First-principles data

indium(III) phosphide, Be–Sn defect pair (Be_{In}–Sn_{In}), charge 0, atom: P with 1 Be at 2.30 Å, 1 Sn at 2.54 Å and 2 In at 2.60 Å, 2.3 Å from the defect / r²SCAN ΔSCF (remark: such values missed their lab check, which had only other elements; one k-point can split like atoms by about 0.3 eV) / P 2p binding energy shift with respect to the pristine bulk: 0.26 eV / initial-state contribution to the P 2p core-level shift relative to the perfect crystal: 0.26 eV / ΔE_B(P 2p) due to final-state effects (vs. the pristine host): 0.00 eV